{"formula": "tungsten silicide", "sg": "I4/mmm, #139", "case": "P at a vacancy trap on the W sublattice, P with 7 Si and 1 W neighbors", "xc": "RPBE on rescaled r²SCAN geometries", "remark": "not checked against measurements", "vacancy trapping energy of interstitial phosphorus neglecting zero-point energy (positive when trapping is favorable) [eV]": 4.36, "trapping energy of interstitial phosphorus at the vacancy (positive if trapping is favourable, including r2SCAN zero-point energy) [eV]": 4.38}